DFT results

LiNiO$_2$ (P2$_1$/c) was studied in hybrid DFT (HSE06), where its magnetic moment per atom equals 0.0 μB per atom.
Li2CdTiO4 (I-42m) was studied in DFT (r2SCAN), where its magnetic moment per atom equals 0.0 μB per atom.
Li4O(SO4) (F-43m) was studied in r²SCAN+D4, where its magnetic moment per atom equals 0.0 μB per atom.
Bi$_2$BrLiSr (Cmcm) was studied in r²SCAN+rVV10, where its magnetic moment per atom equals 0.0 μB per atom.
Bi2Te3-type In2Te3 (R-3m) was studied in rev-vdW-DF2, where its magnetic moment per atom equals 0.0 μB per atom.
Li$_3$O$_2$PS$_2$ (Pc) was studied in r²SCAN+rVV10, where its magnetic moment per atom equals 0.0 μB per atom.
zircon-type O$_4$ScV (I4$_1$/amd) was studied in DFT-PBEsol, where its magnetic moment per atom equals 0.0 μB per atom.
Within DFT (r2SCAN), CsF$_6$Ir (R$\bar{3}$) is found to have a magnetic moment per atom of 0.0 μB per atom.
GaS (R$\bar{3}$m) was studied in vdW-DF-cx, where its magnetic moment per atom equals 0.0 μB per atom.
Within hybrid DFT (HSE06), Al$_2$AsCuSe$_2$ (I$\bar{4}$m2) is found to have a magnetic moment per atom of 0.0 μB per atom.
CFLa$_2$ (I4$_1$/amd) was studied in DFT (r2SCAN), where its magnetic moment per atom equals 0.0 μB per atom.
Within r²SCAN+rVV10, Ni$_2$Sc$_2$Sn (P4/mbm) is found to have a magnetic moment per atom of 0.0 μB per atom.
LiMg$_2$N$_4$Tc (Pnma) was studied in DFT (r2SCAN), where its magnetic moment per atom equals 0.0 μB per atom.
Within r²SCAN+U, o-LiMnO$_2$ is found to have a magnetic moment per atom of 0.0 μB per atom.
LiB2N2I (Imm2) was studied in rev-vdW-DF2, where its magnetic moment per atom equals 0.0 μB per atom.
Within DFT (r2SCAN), BiLi$_2$Pt (F$\bar{4}$3m) is found to have a magnetic moment per atom of 0.0 μB per atom.
Within DFT (r2SCAN), CdGe$_2$O$_6$Zn (R$\bar{3}$) is found to have a magnetic moment per atom of 0.0 μB per atom.
Within DFT-PBEsol, Ba2PtCu (P63/mmc) is found to have a magnetic moment per atom of 0.0 μB per atom.
α-CsI$_3$Sn was studied in DFT (r2SCAN), where its magnetic moment per atom equals 0.0 μB per atom.
Within r²SCAN+rVV10, Li$_2$O$_{13}$Si$_6$ (Ccc2) is found to have a magnetic moment per atom of 0.0 μB per atom.
SeTeZn$_2$ (R3m) was studied in r²SCAN+rVV10, where its magnetic moment per atom equals 0.0 μB per atom.
Ni$_2$SiZr (P6$_3$/mmc) was studied in DFT (r2SCAN) (remark: the magnetic order is undecided), where its magnetic moment per atom equals 0.1 μB per atom.
Within DFT (r2SCAN), Be$_3$O$_4$Sr (R3) is found to have a magnetic moment per atom of 0.0 μB per atom.
AuBa$_2$Li$_7$ (R3m) was studied in DFT (r2SCAN), where its magnetic moment per atom equals 0.0 μB per atom.
O$_{12}$Pb$_5$Re$_2$ (P$\bar{1}$) was studied in r²SCAN+rVV10, where its magnetic moment per atom equals 0.0 μB per atom.
Within DFT (r2SCAN), C$_3$Li$_2$N$_6$Zr (R$\bar{3}$c) is found to have a magnetic moment per atom of 0.0 μB per atom.
As$_4$Be$_4$Na (Cmmm) was studied in r²SCAN+rVV10, where its magnetic moment per atom equals 0.0 μB per atom.
TlAuO3 (Pnma) was studied in DFT (r2SCAN), where its magnetic moment per atom equals 0.0 μB per atom.
I$_3$La$_2$N (C2/c) was studied in DFT (r2SCAN), where its magnetic moment per atom equals 0.0 μB per atom.
Within r²SCAN+rVV10, K2TiWO6 (Fm-3m) is found to have a magnetic moment per atom of 0.0 μB per atom.
CF$_2$KO$_3$Y (Pm) was studied in BEEF-vdW, where its magnetic moment per atom equals 0.0 μB per atom.
Within hybrid DFT (HSE06), AsO$_3$Sb (R3m) is found to have a magnetic moment per atom of 0.0 μB per atom.